Simulation summary

- tetragonal Cs$_2$PdHgBr$_6$ (cesium palladium mercury bromide) (I4/mmm), Cl substitutional on Br (next to 1 Pd), substitution level 1/24: WC (remark: doubtful: it includes the strain energy of another functional's geometry) substitution energy -0.20 eV
- orthorhombic Hf$_3$NiGe$_2$ (hafnium nickel germanide) (Pnma), (100) slab, 10.6 Å thick: MVS density of states within about 0.2 eV of the Fermi level 0.517 states/eV per atom
- tetragonal NpSi$_3$ (neptunium silicide) (P4/mmm), Ta substitutional on Np, substitution level 1/8: r²SCAN substitution energy 2.66 eV
- orthorhombic PdCu$_2$Se$_4$ (palladium copper selenide) (Imma), neutral Se antisite on the Pd site, 28-atom supercell, elemental reference states: HSE (remark: doubtful: it includes the strain energy of another functional's geometry) formation energy 1.98 eV